aqueous conversion of [Cu(SO4)(H2O)3]⁻ (roughly tetrahedral, singlet, ligand bound by 1 sulfuryl O) to [Cu(SO4)(H2O)2]⁻ (T-shaped, singlet, ligand bound by 1 sulfuryl O), balanced by liquid water; ligand, in any protonation state: sulfate; ωB97M-V/SMD//B3LYP-D4 with no outer waters (remark: not checked against measurements); standard-state Gibbs free energy change (25 °C) -4.2 kJ/mol
aqueous conversion of [Ta(C2O4)(OH)4]⁻ (distorted octahedral, singlet, ligand bound by 2 carboxyl O) to [TaO(C2O4)(OH)2(H2O)]⁻ (octahedral, singlet, ligand bound by 2 carboxyl O), balanced by liquid water; ligand, in any protonation state: oxalate; PBE0-D3(BJ)/SMD//B3LYP-D4 with no outer waters (remark: not checked against measurements); standard-state Gibbs free energy change (25 °C) 3.3 kJ/mol
aqueous conversion of [Zr(NH3)(OH)2(H2O)5]²⁺ (dodecahedral, singlet) to [Zr(NH3)(OH)2(H2O)4]²⁺ (pentagonal bipyramidal, singlet), stoichiometry completed with H₂O(l); LC-ωPBE-D3(BJ)/SMD//B3LYP-D4 with no outer waters (remark: not checked against measurements); standard-state Gibbs free energy change (25 °C) -13.0 kJ/mol
aqueous conversion of [Ca(OH)(H2O)6]⁺ (capped trigonal prismatic, singlet) to [Ca(OH)(H2O)5]⁺ (octahedral, singlet), stoichiometry completed with H₂O(l); r2SCAN-D4/SMD//B3LYP-D4 with no outer waters (remark: not checked against measurements); standard-state Gibbs free energy change (25 °C) -0.3 kJ/mol
aqueous conversion of [Zr(OH)2(H2O)6]²⁺ (dodecahedral, singlet) to [Zr(OH)2(H2O)4]²⁺ (octahedral, singlet), stoichiometry completed with H₂O(l); LC-ωPBE-D3(BJ)/SMD//B3LYP-D4 with no outer waters (remark: not checked against measurements); standard-state Gibbs free energy change (25 °C) -20.5 kJ/mol
aqueous conversion of [Ti(C4H3O5)(OH)(H2O)2] (distorted octahedral, singlet, ligand bound by 1 alcohol O and 2 carboxyl O) to [Ti(C4H5O5)(OH)3] (octahedral, singlet, ligand bound by 1 alcohol OH and 2 carboxyl O, protonated at carboxyl O and coordinated alcohol O), balanced by liquid water; ligand, in any protonation state: L-malate; PBE0-D3(BJ)/SMD//B3LYP-D4 with no outer waters (remark: not checked against measurements); standard-state Gibbs free energy change (25 °C) 13.1 kJ/mol
aqueous conversion of [WO(C4H4O5)(OH)2] (octahedral, singlet, ligand bound by 1 alcohol O and 2 carboxyl O, protonated at carboxyl O) to [WO(C4H4O5)(OH)2(H2O)] (octahedral, singlet, ligand bound by 1 alcohol O and 1 carboxyl O, protonated at carboxyl O), balanced by liquid water; ligand, in any protonation state: L-malate; ωB97M-V/SMD//B3LYP-D4 with 12 explicit outer waters and a learned potential's vibrations (remark: not checked against measurements; unsure by about 10 kJ/mol); standard-state Gibbs free energy change (25 °C) 20.0 kJ/mol
aqueous conversion of [Pb(C6H5O7)(H2O)2]⁻ (square pyramidal, singlet, ligand bound by 1 alcohol OH and 2 carboxyl O, protonated at coordinated alcohol O) to [Pb(C6H5O7)(H2O)3]⁻ (octahedral, singlet, ligand bound by 1 alcohol OH and 2 carboxyl O, protonated at coordinated alcohol O), balanced by liquid water; ligand, in any protonation state: citrate; ωB97M-V/SMD//B3LYP-D4 with 12 explicit outer waters and a learned potential's vibrations (remark: not checked against measurements; unsure by about 10 kJ/mol); standard-state Gibbs free energy change (25 °C) 8.0 kJ/mol
the aqueous conversion of [Sc(OH)4(H2O)2]⁻ (distorted octahedral, singlet) to [Sc(OH)4(H2O)]⁻ (trigonal bipyramidal, singlet), balanced by liquid water; PBE0-D3(BJ)/SMD//B3LYP-D4 with no outer waters (remark: not checked against measurements); standard-state Gibbs free energy change (25 °C) -16.3 kJ/mol
aqueous conversion of [TeO2F(OH)3]²⁻ (octahedral, singlet) to [TeO3F(OH)]²⁻ (trigonal bipyramidal, singlet), stoichiometry completed with H₂O(l); r2SCAN-D4/SMD//B3LYP-D4 with no outer waters (remark: not checked against measurements); standard-state Gibbs free energy change (25 °C) 7.3 kJ/mol
aqueous conversion of [TiOF3(OH)]²⁻ (distorted square pyramidal, singlet) to [TiF3(OH)3]²⁻ (octahedral, singlet), stoichiometry completed with H₂O(l); ωB97M-V/SMD//B3LYP-D4 with no outer waters (remark: not checked against measurements); standard-state Gibbs free energy change (25 °C) 17.8 kJ/mol
aqueous conversion of [Ru(NH3)(H2O)5]⁴⁺ (octahedral, triplet) to [Ru(NH3)(H2O)6]⁴⁺ (capped octahedral, singlet), stoichiometry completed with H₂O(l); PBE0-D3(BJ)/SMD//B3LYP-D4 with no outer waters (remark: not checked against measurements); standard-state Gibbs free energy change (25 °C) 53.9 kJ/mol
aqueous conversion of [LaF3(OH)(H2O)3]⁻ (capped octahedral, singlet) to [LaF3(OH)(H2O)]⁻ (trigonal bipyramidal, singlet), stoichiometry completed with H₂O(l); ωB97M-V/SMD//B3LYP-D4 with 12 explicit outer waters and a learned potential's vibrations (remark: not checked against measurements; unsure by about 10 kJ/mol); standard-state Gibbs free energy change (25 °C) 24.0 kJ/mol
the aqueous conversion of [MoO3(H3SiO4)2(H2O)]²⁻ (distorted octahedral, singlet, ligand bound by 2 O, protonated at O ×6) to [MoO3(H3SiO4)2]²⁻ (trigonal bipyramidal, singlet, ligand bound by 2 O, protonated at O ×6), balanced by liquid water; ligand, in any protonation state: silicate; r2SCAN-D4/SMD//B3LYP-D4 with no outer waters (remark: not checked against measurements); standard-state Gibbs free energy change (25 °C) -0.5 kJ/mol
aqueous conversion of [HfF(OH)(H2O)5]²⁺ (distorted pentagonal bipyramidal, singlet) to [HfF(OH)(H2O)4]²⁺ (octahedral, singlet), stoichiometry completed with H₂O(l); r2SCAN-D4/SMD//B3LYP-D4 with no outer waters (remark: not checked against measurements); standard-state Gibbs free energy change (25 °C) 18.0 kJ/mol
aqueous conversion of [Zn(C2H4NO2)(OH)(H2O)3] (octahedral, singlet, ligand bound by 1 amine N and 1 carboxyl O) to [Zn(C2H4NO2)(OH)(H2O)] (tetrahedral, singlet, ligand bound by 1 amine N and 1 carboxyl O), balanced by liquid water; ligand, in any protonation state: glycinate; LC-ωPBE-D3(BJ)/SMD//B3LYP-D4 with no outer waters (remark: not checked against measurements); standard-state Gibbs free energy change (25 °C) -27.3 kJ/mol
aqueous conversion of [MoO2(C6H5O2)(OH)(H2O)] (distorted octahedral, singlet, ligand bound by 1 phenolic O and 1 phenolic OH, protonated at coordinated phenolic O) to [MoO2(C6H5O2)(OH)] (trigonal bipyramidal, singlet, ligand bound by 1 phenolic O and 1 phenolic OH, protonated at coordinated phenolic O), balanced by liquid water; ligand, in any protonation state: catecholate; PBE0-D3(BJ)/SMD//B3LYP-D4 with no outer waters (remark: not checked against measurements); standard-state Gibbs free energy change (25 °C) 0.0 kJ/mol
aqueous conversion of [Ta(O2)(OH)4(H2O)]⁻ (distorted pentagonal bipyramidal, singlet, ligand bound by 2 O) to [Ta(O2)(OH)4]⁻ (trigonal prismatic, singlet, ligand bound by 2 O), balanced by liquid water; ligand, in any protonation state: peroxide; r2SCAN-D4/SMD//B3LYP-D4 with no outer waters (remark: not checked against measurements); standard-state Gibbs free energy change (25 °C) -3.7 kJ/mol
aqueous conversion of [Cr(C2H8N2)(H2O)4]³⁺ (octahedral, quartet, ligand bound by 2 amine N) to [Cr(C2H9N2)(OH)(H2O)4]³⁺ (octahedral, quartet, ligand bound by 1 amine N, protonated at amine N), balanced by liquid water; ligand, in any protonation state: ethylenediamine; ωB97M-V/SMD//B3LYP-D4 with no outer waters (remark: not checked against measurements); standard-state Gibbs free energy change (25 °C) 4.8 kJ/mol
aqueous conversion of [WO2(C2H5O2)(OH)(H2O)] (distorted octahedral, singlet, ligand bound by 1 alcohol O and 1 alcohol OH, protonated at coordinated alcohol O) to [WO2(C2H5O2)(OH)] (trigonal bipyramidal, singlet, ligand bound by 1 alcohol O and 1 alcohol OH, protonated at coordinated alcohol O), balanced by liquid water; ligand, in any protonation state: ethylene glycol; ωB97M-V/SMD//B3LYP-D4 with no outer waters (remark: not checked against measurements); standard-state Gibbs free energy change (25 °C) 9.1 kJ/mol
aqueous conversion of [Ce(OH)2(H2O)5]⁺ (capped octahedral, doublet) to [Ce(OH)2(H2O)5]⁺ (capped trigonal prismatic, doublet); ωB97M-V/SMD//B3LYP-D4 with 12 explicit outer waters and a learned potential's vibrations (remark: not checked against measurements; unsure by about 10 kJ/mol); standard-state Gibbs free energy change (25 °C) 2.0 kJ/mol
aqueous conversion of [Mn(C3H4N2)(OH)(H2O)4]⁺ (octahedral, sextet, ligand bound by 1 ring N, protonated at ring N) to [Mn(C3H3N2)(H2O)5]⁺ (octahedral, sextet, ligand bound by 1 ring N), balanced by liquid water; ligand, in any protonation state: pyrazole; PBE0-D3(BJ)/SMD//B3LYP-D4 with no outer waters (remark: not checked against measurements); standard-state Gibbs free energy change (25 °C) 1.0 kJ/mol
aqueous conversion of [Ge(C3H2O4)2(H2O)2] (octahedral, singlet, ligand bound by 4 carboxyl O) to [Ge(C3H2O4)(C3H3O4)(OH)(H2O)2] (octahedral, singlet, ligand bound by 3 carboxyl O, protonated at carboxyl O), balanced by liquid water; ligand, in any protonation state: malonate; PBE0-D3(BJ)/SMD//B3LYP-D4 with no outer waters (remark: not checked against measurements); standard-state Gibbs free energy change (25 °C) 5.6 kJ/mol
aqueous conversion of [Nb(C6H6O7)(OH)3] (distorted octahedral, singlet, ligand bound by 1 alcohol O and 2 carboxyl O, protonated at carboxyl O ×2) to [NbO(C6H6O7)(OH)(H2O)2] (octahedral, singlet, ligand bound by 1 alcohol O and 1 carboxyl O, protonated at carboxyl O ×2), balanced by liquid water; ligand, in any protonation state: citrate; r2SCAN-D4/SMD//B3LYP-D4 with no outer waters (remark: not checked against measurements); standard-state Gibbs free energy change (25 °C) 22.3 kJ/mol
aqueous conversion of [Fe(H2P2O7)(H2O)4]⁺ (octahedral, sextet, ligand bound by 2 phosphoryl O, protonated at phosphoryl O ×2) to [Fe(H2P2O7)(H2O)5]⁺ (octahedral, sextet, ligand bound by 1 phosphoryl O, protonated at phosphoryl O ×2), balanced by liquid water; ligand, in any protonation state: pyrophosphate; ωB97M-V/SMD//B3LYP-D4 with no outer waters (remark: not checked against measurements); standard-state Gibbs free energy change (25 °C) 13.0 kJ/mol
aqueous conversion of [Ni(H3SiO4)2(H2O)4] (octahedral, triplet, ligand bound by 1 O and 1 OH, protonated at O ×5 and coordinated O) to [Ni(H3SiO4)2(H2O)3] (square pyramidal, triplet, ligand bound by 2 O, protonated at O ×6), balanced by liquid water; ligand, in any protonation state: silicate; PBE0-D3(BJ)/SMD//B3LYP-D4 with no outer waters (remark: not checked against measurements); standard-state Gibbs free energy change (25 °C) 10.7 kJ/mol
aqueous conversion of [Ca(NH3)(OH)(H2O)5]⁺ (capped trigonal prismatic, singlet) to [Ca(NH3)(OH)(H2O)4]⁺ (octahedral, singlet), stoichiometry completed with H₂O(l); ωB97M-V/SMD//B3LYP-D4 with 12 explicit outer waters and a learned potential's vibrations (remark: not checked against measurements; unsure by about 10 kJ/mol); standard-state Gibbs free energy change (25 °C) 2.0 kJ/mol
aqueous conversion of [Fe(CH2O2)(OH)(H2O)4]²⁺ (octahedral, sextet, ligand bound by 1 carboxyl O, protonated at carboxyl O) to [Fe(CHO2)(H2O)5]²⁺ (octahedral, sextet, ligand bound by 1 carboxyl O), balanced by liquid water; ligand, in any protonation state: formate; ωB97M-V/SMD//B3LYP-D4 with no outer waters (remark: not checked against measurements); standard-state Gibbs free energy change (25 °C) -3.5 kJ/mol
aqueous conversion of HP2O7³⁻ (singlet, protonated at phosphoryl O) to HP2O7³⁻ (singlet, closed by a hydrogen bond from an acidic OH to another of its oxygens, protonated at phosphoryl O), ligand, in any protonation state: pyrophosphate; ωB97M-V/SMD//B3LYP-D4 with no outer waters (remark: not checked against measurements); standard-state Gibbs free energy change (25 °C) -14.1 kJ/mol
the aqueous conversion of [YF2(OH)(H2O)4] (capped octahedral, singlet) to [YF2(OH)(H2O)3] (octahedral, singlet), balanced by liquid water; LC-ωPBE-D3(BJ)/SMD//B3LYP-D4 with no outer waters (remark: not checked against measurements); standard-state Gibbs free energy change (25 °C) -17.9 kJ/mol
aqueous conversion of [Ni(OH)2(H2O)4] (octahedral, triplet) to [Ni(OH)2(H2O)2] (square planar, triplet), stoichiometry completed with H₂O(l); ωB97M-V/SMD//B3LYP-D4 with no outer waters (remark: not checked against measurements); standard-state Gibbs free energy change (25 °C) 10.7 kJ/mol
the aqueous conversion of [SiO(OH)3]⁻ (tetrahedral, singlet) to [Si(OH)5]⁻ (trigonal bipyramidal, singlet), balanced by liquid water; ωB97M-V/SMD//B3LYP-D4 with no outer waters (remark: not checked against measurements); standard-state Gibbs free energy change (25 °C) 16.2 kJ/mol